r²SCAN+rVV10 with PBEsol's Born charges and ε∞ run on anatase cell of 16 TiO2 units in which beryllium replaces 1 of the titanium atoms and fluorine replaces 2 of the oxygen atoms, most stable of the configurations tested, unstressed P1 structure, axes as in ideal anatase with a ≤ b, single-domain constant-strain values at 0 K (remark: this method missed its lab check; the cell is polar, so this may be a frozen ferroelectric's response) finished: permittivity between fields of ±1 MV/cm (along b) = 54.8, polarization induced by 1 MV/cm (along b, in the stiffer sense) = 4.76 μC/cm², energy density stored at 1 MV/cm (along b, in the stiffer sense) = 2.36 J/cm³, polarization induced by 1 MV/cm (along b, in the softer sense) = 4.77 μC/cm², energy density stored at 1 MV/cm (along b, in the softer sense) = 2.38 J/cm³
r²SCAN+rVV10 with PBEsol's Born charges and ε∞ run on perovskite modification of SrTiO3, (001) film clamped to the lattice of BaSnO3, space group Ima2, pseudocubic axes a ≤ b, single domain at 0 K and fixed strain (remark: this method missed its lab check; the cell is polar, so this may be a frozen ferroelectric's response; omits the quantum motion that keeps real SrTiO3 non-polar) finished: permittivity between fields of ±1 MV/cm (normal to the film) = 35.2, polarization induced by 1 MV/cm (normal to the film) = 3.03 μC/cm², energy density stored at 1 MV/cm (normal to the film) = 1.50 J/cm³
r²SCAN+rVV10 with PBEsol's Born charges and ε∞ run on rutile TiO2/SnO2 (100) superlattice, 3 and 1 cation planes in turn, stress-free, space group P2, the ideal rutile cell's axes, single domain at 0 K and fixed strain (remark: this method missed its lab check; functionals disagree on whether it's polar; the cell is polar, so this may be a frozen ferroelectric's response; undoped rutile TiO2 comes out much too soft) finished: permittivity between fields of ±1 MV/cm (normal to the layers) = 40.6, polarization induced by 1 MV/cm (normal to the layers) = 3.51 μC/cm², energy density stored at 1 MV/cm (normal to the layers) = 1.75 J/cm³
r²SCAN+rVV10 with PBEsol's Born charges and ε∞ run on perovskite (SrTiO3)_4 containing 1 Sr-site La and 1 Ti-site Al, lowest arrangement found, (110) film clamped to the lattice of SrRuO3, space group P1, pseudocubic axes a ≤ b, single domain at 0 K and fixed strain (remark: this method missed its lab check; functionals disagree on how polar it is; for one orientation of the dopants; the cell is polar, so this may be a frozen ferroelectric's response; its symmetry isn't settled; omits the quantum motion that keeps real SrTiO3 non-polar) finished: permittivity between fields of ±1 MV/cm (normal to the film) = 120, polarization induced by 1 MV/cm (normal to the film, in the stiffer sense) = 9.26 μC/cm², energy density stored at 1 MV/cm (normal to the film, in the stiffer sense) = 3.80 J/cm³